DFT results

| formula | space group | method | result |
|---|---|---|---|
| YBeZn4 | P-6m2 | r²SCAN | density 6.40 g/cm³; energy above competing phases 46 meV/atom; cohesive energy 2.59 eV/atom; states at Fermi level 0.29 per eV per atom |
| Mg2Ga2PN5 | Cc | r2SCAN+rVV10 | density 4.35 g/cm³; cohesive energy 4.70 eV/atom |
| Ru2InSb5 | P2_1 | r2SCAN+rVV10 | density 8.07 g/cm³; energy above competing phases 75 meV/atom; cohesive energy 3.95 eV/atom; states at Fermi level 0.13 per eV per atom |
| Fe5N | C2/m | r²SCAN | density 7.45 g/cm³; energy above competing phases 53 meV/atom; cohesive energy 4.71 eV/atom; states at Fermi level 0.40 per eV per atom |
| SrTaCu2As3 | Pnma | r²SCAN | density 6.57 g/cm³; energy above competing phases 98 meV/atom; cohesive energy 4.27 eV/atom; states at Fermi level 0.06 per eV per atom |
| Hf3O | R-3c | GGA-PBEsol | density 13.66 g/cm³; energy above competing phases -10 meV/atom; states at Fermi level 0.28 per eV per atom |
| NiIr5 | Pmmn | r²SCAN | density 20.62 g/cm³; energy above competing phases 38 meV/atom; cohesive energy 6.68 eV/atom; states at Fermi level 1.17 per eV per atom |
| Hf2SiO6 | C2/c | r²SCAN | density 8.55 g/cm³; energy above competing phases 83 meV/atom; cohesive energy 7.31 eV/atom |